Simulation summary

COOH* → CO* + OH* step on ruthenium/silicon-terminated CsCl-type RuSi(110) by rev-vdW-DF2 (remark: not checked against measurements) -> ΔEr (each adsorbed species calculated separately) -0.90 eV
bare Cu(111), Cl atom (in ClH2Si; bonded to Si) of reacted SiH3Cl (split into ClH2Si (on Cu) and H (on Cu)), coverage 1.14 per nm² by r2SCAN ΔSCF on r2SCAN+rVV10 geometries (remark: not checked against measurements; other products may be lower) -> Cl 2p3/2 BE shift (after adding the work function of the surface without adsorbates, reference: Cl attached to Si in SiH3Cl vapor) -2.52 eV, initial-state part of BE(Cl 2p3/2) + Φ(adsorbate-free surface) − BE(2p3/2 of Si-bonded Cl in SiH3Cl gas) 0.41 eV, electronic relaxation part of the work-function-corrected chlorine 2p3/2 XPS shift vs. Cl attached to Si in SiH3Cl vapour (Φ of the adsorbate-free surface added) -2.93 eV
OH-terminated amorphous SiO2 (4.1 OH nm⁻²), reaction [C4H7O2]* + Ru(tmm)(CO)3 → [C4H7O2]Ru(tmm)(CO)2* + CO (Ru(tmm)(CO)3 = tricarbonyl(trimethylenemethane)ruthenium) at a full inhibitor layer of butanoic acid (bound by nPrCOOH + OH* → C4H7O2* + H2O; 3.4 per nm²), less one molecule per cell,, surface cell area 1.45 nm² by r2SCAN+rVV10 (remark: an unconfirmed saddle; one patch of a glass that a learned potential made; the slab has a lower form) -> d(Ru–O) of the reacting pair at the TS 2.67 Å, d(Ru–C) of the reacting pair at the TS 2.72 Å
second intermediate in Ge–Si bond cleavage of Ge(SiH3)(OH)2-SiH3 (SiGe cluster model) by HF in water, 3 further explicit waters, etchant at 1 mol/L, associative path; at this point: with the bond broken and a new group on the center by B3LYP-D4/C-PCM -> Ge–Si distance to the leaving group 4.150 Å, Ge-F bond length (entering group) 1.794 Å, entering group–reaction centre–leaving group bond angle 115 deg
gas-phase ion-pair formation e⁻ + SnCl2(OiPr) → SnCl2⁻ + OiPr⁺ (rearranged) + e⁻ by ωB97M-V//ωB97X-D3(BJ) (remark: not checked against measurements) -> reaction threshold energy from thermochemistry at 0 K 5.35 eV
amorphous InGaZnO4, O atom (bonded to 2 Ga and 2 Zn at 1.86 to 2.15 Å), non-defective cell, melt-quench realization 1 by r2SCAN with semicore states (remark: such values missed their lab check; a learned potential made the glass) -> ¹⁷O quadrupolar coupling constant C_Q -3.18 MHz
H:Si0.5Ge0.5(100)-(2×1) with both atoms of every dimer singly H-terminated, Ga atom (in C2H6Ga; bonded to 2 C, and to Ge of the surface) of reacted GaMe3 (split into C2H6Ga (on Ge) and CH3 (on Si)), coverage 0.82 × 10¹⁴ cm⁻² by r2SCAN ΔSCF on r2SCAN+rVV10 geometries (remark: not checked against measurements; one random arrangement of the alloy; other products may be lower) -> Ga 2p3/2 core-level shift with respect to Ga bound to 3 C in gaseous Ga(CH3)3 -1.13 eV, initial-state part of the Ga 2p3/2 shift (relative to Ga bonded to 3 C in gaseous GaMe3) 0.99 eV, final-state (screening) part of the Ga 2p3/2 shift (relative to Ga bonded to 3 C in gaseous GaMe3) -2.12 eV
isolated neutral Al–Rh atom pair, classical trajectories on the repulsive branch of the lowest potential curve found, Al impinging on stationary Rh, laboratory impact energy by scalar-relativistic r2SCAN (remark: not checked against measurements) -> nuclear stopping cross section per target atom at a projectile energy of 126 eV 148 eV Å², nuclear stopping cross section per target atom at a projectile energy of 379 eV 272 eV Å², nuclear stopping cross section per target atom at a projectile energy of 1262 eV 451 eV Å², nuclear stopping cross section per target atom at a projectile energy of 3787 eV 650 eV Å²